[r2SCAN-D4//ωB97X-D3(BJ)] Mo(CO)₅ + Si₂H₆ → Mo(SiH₃)₂(CO)₅ (gas phase, oxidative addition) (remark: the same calculation in ωB97M-V missed its lab check on transition metals' reaction enthalpies; the bond is only partly broken in the product): ΔrH(298 K) = -53.2 kJ mol⁻¹
[scalar-relativistic r2SCAN] an isolated pair of neutral K and Mn atoms, lowest electronic state found: highest occupied orbital eigenvalue εH at 1.8 Å = -2.96 eV, highest occupied orbital eigenvalue εH at 2 Å = -2.71 eV, highest occupied orbital eigenvalue εH at 2.2 Å = -2.40 eV, highest occupied orbital eigenvalue εH at 2.4 Å = -2.14 eV, highest occupied orbital eigenvalue εH at 2.6 Å = -1.96 eV, highest occupied orbital eigenvalue εH at 2.8 Å = -1.83 eV
[LAK ΔSCF on r2SCAN geometries] amorphous InGaZnO₄ quenched at 3 K/ps, O atom (of those within 4 Å) whose 1s level changes most at interstitial H (charge -1) (remark: not checked against measurements; a learned potential made the glass; without the cell's charged background, about 0.2 eV higher per unit of positive charge; most sites include a lasting rearrangement of the glass; most sites probably have a lower form): site-averaged O 1s CLS in 1 In + 1 Ga + 1 Zn coordination (3 sites, site BE minus mean O BE in the defect-free film) = -0.42 eV, site-averaged O 1s CLS in 1 In + 1 Ga + 2 Zn coordination (3 sites, site BE minus mean O BE in the defect-free film) = -0.05 eV
[harmonic transition-state theory on r2SCAN+rVV10//rev-vdW-DF2] Al(CH₃)₃Cl* + ScCl₂* → Al(CH₃)₂Cl* + Sc(CH₃)Cl₂* on Al₃Sc(111) (Al/Sc termination) (remark: the same calculation in rev-vdW-DF2 missed its lab check on barriers; an adsorbate has partly split; the saddle is only one stage's, and another may be higher; DFT didn't follow the whole path): log10 of the forward rate constant in s⁻¹ at 200 °C, per site at unit coverages = 10.6, log10 of the forward rate constant in s⁻¹ at 300 °C, per site at unit coverages = 10.9, log10 of the forward rate constant in s⁻¹ at 400 °C, per site at unit coverages = 11.2
[a collision-limit estimate on PBE0-D3(BJ)] gas-phase reaction In(OAc) → In + OAc (remark: not checked against measurements; spin-orbit coupling is treated only roughly): maximum possible log10 k∞ at 200 °C, k∞ in s⁻¹ = -28.4, maximum possible log10 k∞ at 300 °C, k∞ in s⁻¹ = -20.7, maximum possible log10 k∞ at 400 °C, k∞ in s⁻¹ = -15.2
[vdW-DF2] SiHMe3 adsorbed on Ir(111), with a quarter layer of O in fcc hollows (2×2), not dissociated, surface concentration 0.98E14 cm-2 (remark: at best metastable, as a reacted form is lower in r2SCAN+rVV10): minimum H-Ir distance between adsorbate H and surface Ir = 1.79 Å
[B2GP-PLYP-D3(BJ)//ωB97X-D3(BJ)] the gas-phase ion-pair formation e⁻ + TeCl4 → TeCl3⁺ + Cl⁻ + e⁻ (remark: not checked against measurements): thermochemical threshold at 0 K = 6.71 eV
[DD-r2SCAN] baddeleyite-type hafnia, (Sn(Hf) + V(O)) complex, oxygen site having 3 hafnium neighbours, mean distance 2.08 Å, excess of spin-up over spin-down worth 1 μB at charge +1 and 0 μB at charge 0 (remark: one charge is never the lowest (negative U); the host also self-traps holes; such values missed their lab check): full width at half maximum of the emission band at 0 K for hole capture at charge 0 = 0.50 eV
[scalar-relativistic Hartree-Fock] an isolated pair of neutral Nb and Pd atoms, lowest electronic state found, relative to the separate atoms (remark: not checked against measurements): E_int at R = 0.7 Å = 926.3 eV, E_int at R = 0.8 Å = 544.9 eV, E_int at R = 0.9 Å = 321.2 eV, E_int at R = 1 Å = 193.7 eV, E_int at R = 1.1 Å = 119.6 eV, E_int at R = 1.2 Å = 74.70 eV
[r2SCAN + T-matrix and Boltzmann transport] diamond cubic silicon, Bᵢ center, N_defect = 1e20 cm^-3, charge state +1, free-carrier scattering omitted (remark: this method missed its lab check on dopants that give free carriers): relative decrease in lattice thermal conductivity κL at 300 K = 31 %, increase in thermal resistivity at 300 K = 2.7 m K/kW
[scalar-relativistic LDA] single gas-phase pair of neutral N and Pt atoms, lowest electronic state found, classical scattering, repulsive part of the potential, vs. center-of-mass energy (remark: not checked against measurements): transport cross section at 100 eV = 2.66 Å², transport cross section at 300 eV = 1.69 Å², transport cross section at 1000 eV = 0.892 Å², transport cross section at 3000 eV = 0.427 Å²
[PBEsol + Landauer transport] Σ77 (645)[11-2] symmetric tilt grain boundary in bcc Mo (remark: the same calculation in r2SCAN missed its lab check): specific resistance (resistance × area) = 0.760 fΩ m², mean electron reflection probability = 48.7 %, area-normalised Landauer conductance, G/A = 0.6403 ×10¹⁵ S/m²